Zn3SiAs4 (I-42m, no. 121) by r2SCAN+rVV10 => hyperbolic bandwidth 0.00 eV, chroma C* 22, CIE L* 52, color coordinate a* 22, CIELAB yellow-blue coordinate b* 5, minimum plasma energy over polarizations 3.84 eV
Ge2TeCl3 (P3m1) by r2SCAN+rVV10 => hyperbolic bandwidth 0.31 eV, chroma C* 11, CIE L* 53, color coordinate a* 2, CIELAB yellow-blue coordinate b* -10, minimum plasma energy over polarizations 0.11 eV
YSiS (P31m, no. 157) by r2SCAN => hyperbolic bandwidth 0.00 eV, chroma C* 5, CIE L* 56, color coordinate a* -1, CIELAB yellow-blue coordinate b* -4, minimum plasma energy over polarizations 0.35 eV
tantalum monocarbide (TaC) (P63/mmc, no. 194) by r2SCAN+rVV10 => hyperbolic bandwidth 0.00 eV, chroma C* 8, CIE L* 80, color coordinate a* -4, CIELAB yellow-blue coordinate b* 7, minimum plasma energy over polarizations 3.31 eV
LuErTe2 (R-3m, no. 166) by r2SCAN => hyperbolic bandwidth 0.00 eV, chroma C* 44, CIE L* 68, color coordinate a* 3, CIELAB yellow-blue coordinate b* 43, minimum plasma energy over polarizations 5.88 eV
PbZrDy (P4/nmm, no. 129) by r2SCAN => hyperbolic bandwidth 0.00 eV, chroma C* 4, CIE L* 76, color coordinate a* -3, CIELAB yellow-blue coordinate b* 2, minimum plasma energy over polarizations 1.45 eV
elemental gallium (Ga) (P42/mnm, no. 136) by r2SCAN => hyperbolic bandwidth 0.00 eV, chroma C* 1, CIE L* 94, color coordinate a* -1, CIELAB yellow-blue coordinate b* 1, minimum plasma energy over polarizations 7.63 eV
Y2Ca3As3 (P63/mcm, no. 193) by r2SCAN => hyperbolic bandwidth 0.00 eV, chroma C* 7, CIE L* 67, color coordinate a* -7, CIELAB yellow-blue coordinate b* -2, minimum plasma energy over polarizations 1.49 eV
Al3La4 (I4/mmm, no. 139) by r2SCAN => hyperbolic bandwidth 0.00 eV, chroma C* 2, CIE L* 83, color coordinate a* 0.00, CIELAB yellow-blue coordinate b* -2, minimum plasma energy over polarizations 1.30 eV
GaAgMg (Pnma, no. 62) by r2SCAN => hyperbolic bandwidth 0.00 eV, chroma C* 5, CIE L* 85, color coordinate a* 1, CIELAB yellow-blue coordinate b* -5, minimum plasma energy over polarizations 4.85 eV
dithorium tricarbide (Th2C3) (I-43d, no. 220) by r2SCAN => hyperbolic bandwidth 0.00 eV, chroma C* 7, CIE L* 74, color coordinate a* -2, CIELAB yellow-blue coordinate b* -7, minimum plasma energy over polarizations 2.23 eV
PdCa4 (I4/mmm, no. 139) by r2SCAN => hyperbolic bandwidth 0.00 eV, chroma C* 12, CIE L* 88, color coordinate a* -3, CIELAB yellow-blue coordinate b* 12, minimum plasma energy over polarizations 3.00 eV
Hf12AlMg3C4N12 (Im-3m, no. 229) by r2SCAN => hyperbolic bandwidth 0.00 eV, chroma C* 30, CIE L* 47, color coordinate a* 29, CIELAB yellow-blue coordinate b* 3, minimum plasma energy over polarizations 5.04 eV
Co12SrB6 (R-3m, no. 166) by r2SCAN => hyperbolic bandwidth 0.00 eV, chroma C* 3, CIE L* 80, color coordinate a* 0.00, CIELAB yellow-blue coordinate b* 3, minimum plasma energy over polarizations 2.15 eV
ZrYN2 (P63/mmc, no. 194) by r2SCAN+rVV10 => hyperbolic bandwidth 0.01 eV, chroma C* 9, CIE L* 64, color coordinate a* -5, CIELAB yellow-blue coordinate b* -7, minimum plasma energy over polarizations 1.78 eV
Ti15ScMg3N20 (R3m, no. 160) by r2SCAN => hyperbolic bandwidth 0.00 eV, chroma C* 15, CIE L* 58, color coordinate a* -8, CIELAB yellow-blue coordinate b* -12, minimum plasma energy over polarizations 4.26 eV